Computed values

We ran r2SCAN on La₂AcNi₆B₆C₃ (space group Fmmm) and found that its volume per atom is 12 Å³/atom.
We ran HSE06+D3 on In₁₁Si₁₂AsSe₃₆ (space group P321) and found that its formation enthalpy is -0.6 eV atom⁻¹.
When Na₁₅MgRh₈F₄₈ (space group P312) is calculated with r2SCAN, the D_calc is 3.73 g/cc, the formation energy with respect to competing phases is 20 meV per atom, the E_coh is 3.85 eV atom⁻¹ and the total DOS at the Fermi energy is 0.21 per eV per atom.
When LiBiS₂ (space group R3̄m) is calculated with r2SCAN+rVV10, the magnetic moment per atom is 0.0 μB per atom.